Calculated properties

[harmonic transition-state theory on r²SCAN+rVV10//rev-vdW-DF2] CH4* → CH3* + H* on Rh(111) at a CH3 precoverage of 7.9 nm⁻², slab area 1.01 × 10⁻¹⁴ cm² per cell (remark: the same calculation in rev-vdW-DF2 missed its lab check on clean surfaces' barriers; the barrier may be too high, as the path starts above the reactants' lowest state; the layer rearranges into a higher form than its reference, and a lower one may exist; the search may have missed a lower arrangement of the layer; the slab's lower magnetic state isn't used): log10(k1/s⁻¹), forward step, T = 200 °C = -5.4, log10(k1/s⁻¹), forward step, T = 300 °C = -2.8, log10(k1/s⁻¹), forward step, T = 400 °C = -1.0, log10 of the reactive sticking probability at 300 °C, assuming no blocking by the layer = -14.4